{"compound": "Ba2SiO4", "space_group": "I4/mmm", "method": "r2SCAN0", "calculated band gap Eg [eV]": 5.43}